[r²SCAN+rVV10 with HSE06 band edges] α-Mg3Bi2 (P-3m1), interstitial H, in the growth that favours it most: formation energy ΔEf with the Fermi level at the center of the bandgap = 1.51 eV
[r²SCAN] Heusler Ni2HfGa, (100) facet, top layer a half layer of Ni, then HfGa: scalar surface stress ½ Tr f (positive if tensile) = 2.6 N/m
[r²SCAN] ScRhO3 (P21/c), (001) surface, ending in half a plane of O over Sc, Sc, 2 O, 2 O, 4 Rh, 2 O, 2 O, Sc, Sc and 4 O, from the bulk band edges: ionization potential (IP) = 4.88 eV
[r²SCAN+rVV10 with HSE06 band edges] Cu2CdGeTe2Se2 (C2), Te vacancy, in the growth that favours it most (remark: further charges may be stable): formation energy ΔEf with the Fermi level at the center of the bandgap = 1.74 eV
[r²SCAN] SrMn2As2 (I4/mmm), (101) surface, ending in As over Mn: E_surf = 0.86 J m-2
[r²SCAN with HSE06 band edges] La2Zn2O5 (Pnma, #62), Mg-on-La substitution (MgLa), in the growth that favours it most: formation energy at the VBM for charge state 0 = 1.86 eV, formation energy at the VBM for charge state -1 = 1.88 eV
[r²SCAN+rVV10 with HSE06 band edges] ordered Hg0.25Cd0.75S (P-43m, #215), vacant S site (VS), in the growth that favours it most: formation energy at the VBM for charge state +2 = 0.02 eV, formation energy at the VBM for charge state +1 = 1.50 eV, formation energy at the VBM for charge state 0 = 1.78 eV, formation energy at the VBM for charge state -1 = 3.91 eV, formation energy at the VBM for charge state -2 = 6.01 eV
[r²SCAN+rVV10] Fe2TaTe3 (P2_1/m, #11): V/N = 23.9 Å^3/atom
[r²SCAN] ordered Ge0.1875Si0.8125 (P1, #1), neutral vacant Si site (VSi), site 1a at 0.88 0.79 0.98, Si-rich: unrelaxed E_form = 3.97 eV, ΔM_net = 0.0 Bohr magnetons
[r²SCAN] Y2Sc3Rh2 (C2/m), (100) surface, ending in half a plane of Sc over Sc and YRh: scalar surface stress ½ Tr f (positive if tensile) = 0.9 N/m
[r²SCAN with HSE06 band edges] LaBiO4 (C2/c), Fe on Bi's site (remark: further charges may be stable): ZPL energy for hole capture by the 0 charge state = 1.43 eV, Franck–Condon shift for hole capture at charge 0 = 0.81 eV, average phonon energy for hole capture in charge state 0 = 19 meV, lower limit of the Huang-Rhys parameter for hole capture at q = 0 = 42.1, classical barrier height Eb for nonradiative h⁺ capture at q = 0 = 0.12 eV, vertical emission energy for radiative hole capture by the 0 state = 0.62 eV
[r²SCAN] Na2Mg(CO3)2 (R-3), (01-15) surface, ending in O over O and O, from the bulk band edges: ionization potential (IP) = 6.40 eV
[r²SCAN] m-hafnia, complex of a La-on-Hf substitution and a Sr-on-Hf substitution (LaHf–SrHf) (remark: the host may rearrange around La_Hf–Sr_Hf(0); the host may rearrange around La_Hf–Sr_Hf(-1)): (-1/0) level relative to the valence band maximum = 0.26 eV
[r²SCAN] Rh3Te2 (Cmcm, #63), (100) facet, top layer Rh3Te2, then Rh3Te2: E_surf = 0.83 J m-2
[r²SCAN with HSE06 band edges] tetragonal double perovskite Sr2GaSbO6, Li-on-Sr substitution (LiSr) (remark: further charges may be stable): number of unpaired electrons in the +1 charge state = 0.00, number of unpaired electrons in the 0 charge state = 1, number of unpaired electrons in the -1 charge state = 0.00
[r²SCAN] TiRhIrZn (F-43m, #216), (111) facet, top layer a half layer of Rh, then Zn: work function Φ = 4.69 eV